Simulation summary

[DFT-PBEsol] Ga3P2Sb (I-4m2, No. 119), neutral Sb-on-P antisite, simulation box of 30 atoms: average outward displacement of the defect's nearest neighbors = 0.208 Å, maximum displacement of a host atom from its unrelaxed position = 0.250 Å
[SCAN] CGe3Si7Sn3 (Cm, No. 8): electronic density of states near the Fermi level (within about 0.4 eV) = 0.050 states/eV per atom